Cu2P2O7 [P21/c] / CAM-B3LYP / maximum local spin moment: 0.801 μB
rhombohedral F6 In1 Mn1 [No. 166] / HISS / maximum local spin moment: 2.613 μB
orthorhombic Cr1 Li4 Na1 O4 [No. 59] / r2SCAN / maximum local spin moment: 2.730 μB
Mg7MnO8 [P4/mmm] / PBEsol / maximum local spin moment: 4.370 μB
orthorhombic Br6 Fe1 Na1 Rb2 [No. 71], parallel spin alignment / r2SCAN / maximum local spin moment: 3.929 μB
rhombohedral Cr1 Fr1 S2 [No. 166] / PBEsol+SOC / maximum local spin moment: 2.981 μB / highest atom-resolved orbital moment mL in absolute value: 0.028 μB
EuB6 [Pm-3m] / HSE06 / maximum local spin moment: 6.663 μB
BaLuCuFeO5 [P4mm], +1.5% uniaxial strain along [110], other dimensions held / HSE06 (remark: not the ground state) / maximum local spin moment: 4.141 μB
monoclinic S1 Se1 V1 [No. 8] / r2SCAN+D3(BJ) / maximum local spin moment: 1.067 μB
tetragonal Cu1 Ge1 Mn2 [No. 123], ↑↓↑↓ spin order / LDA / maximum local spin moment: 2.369 μB / energy relative to the ferromagnetically initialized state: 127.0 meV per Mn atom
cubic K2ReCl6 / MVS (remark: not the ground state) / maximum local spin moment: 2.394 μB / median optical transition energy: 9.953 eV; vs experiment: ordered moment = 2.6 μB (for Re, neutron diffraction)
monoclinic Fe2 K6 O5 [No. 8] / PBEsol+U / maximum local spin moment: 3.582 μB